{"formula": "Al2 Ca2 Se5", "sg": "#164", "xc": "HSE06+D3", "lattice parameter along the a axis [angstrom]": 4.006, "c-axis lattice parameter [angstrom]": 16.84, "density [g cm⁻³]": 3.754, "average distance from each atom to its closest neighbor [angstrom]": 2.526}